DFT-r2SCAN run on Al2O3 (space group R-3c), corundum structure, uniaxial compression along [0001], all other stress components relaxed (remark: past the first instability in r2SCAN) finished: ΔV/V0 at a compressive strain of 24% = -12.7 %, ΔV/V0 at a compressive strain of 26% = -13.6 %, ΔV/V0 at a compressive strain of 28% = -14.5 %, ΔV/V0 at a compressive strain of 30% = -15.6 %
DFT-r2SCAN run on NiAl (space group Pm-3m), relaxed [111] tensile loading at a fixed hydrostatic pressure of −2 GPa, stress and strain measured from equilibrium at that pressure finished: ΔV/V0 at 1% tensile strain = 0.6 %, ΔV/V0 at 2.5% tensile strain = 1.5 %, ΔV/V0 at 5% tensile strain = 3.0 %, ΔV/V0 at 7.5% tensile strain = 4.5 %, ΔV/V0 at 10% tensile strain = 5.9 %
DFT-r2SCAN run on Al (space group Fm-3m), [100] tensile test at a constant confining pressure of 4 GPa, other stresses relaxed, stress and strain measured from the hydrostatically compressed state (remark: past the first instability in r2SCAN) finished: ΔV/V0 at 20% tensile strain = 11.2 %, ΔV/V0 at 22.5% tensile strain = 13.0 %, ΔV/V0 at 25% tensile strain = 14.9 %, ΔV/V0 at 27.5% tensile strain = 16.8 %, ΔV/V0 at 30% tensile strain = 18.6 %, ΔV/V0 at 32.5% tensile strain = 20.5 %
DFT-r2SCAN run on Ge (space group Fd-3m), uniaxial strain εzz, z ⊥ (110), εxx = εyy = εxy = 0 finished: ΔV/V0 at 1.2% tensile strain = 1.2 %, ΔV/V0 at 3% tensile strain = 3.0 %, ΔV/V0 at 6% tensile strain = 6.0 %, ΔV/V0 at 9% tensile strain = 9.0 %, ΔV/V0 at 12% tensile strain = 12.0 %, ΔV/V0 at 15% tensile strain = 15.0 %